Calculated properties

compound	symmetry	functional	density of states within about 0.2 eV of the Fermi level [states/eV per atom]	mean Fermi velocity [10⁵ m/s]
ordered Mg₀.₅Zn₀.₅Se	P4/mmm, no. 123	HSE	0.152	2.573